Compound & Symmetry & experimental value & Theory & Result \\
\hline
tetragonal NbN & I4$_1$md & - & PBE & c$_{33}$ 615.1 GPa; c$_{44}$ 212.2 GPa \\
wurtzite CuI & - & CuI (F-43m): Debye temperature 180 K; CuI (zincblende, F-43m): longitudinal speed of sound 2.797 km/s (single crystal, 300 K, Hill average of single-crystal constants, ultrasonic pulse) & PBE+D4 & c$_{33}$ 83.15 GPa; c$_{44}$ 12.40 GPa; Poisson's ratio (Voigt–Reuss–Hill average) 0.351; polycrystalline P-wave velocity 3.337 km s⁻¹; aggregate shear-wave velocity V$_S$ 1.601 km s⁻¹; Debye temperature from elastic constants 177.3 K \\
rutile IrO$_2$ & - & - & r²SCAN & c$_{33}$ 668.4 GPa; c$_{44}$ 116.5 GPa; Poisson's ratio (Voigt–Reuss–Hill average) 0.339 \\
trigonal In$_4$TeSe$_2$S & P3m1 & - & r2SCAN+rVV10 & c$_{33}$ 32.03 GPa; c$_{44}$ 9.69 GPa; Poisson's ratio (Voigt–Reuss–Hill average) 0.267 \\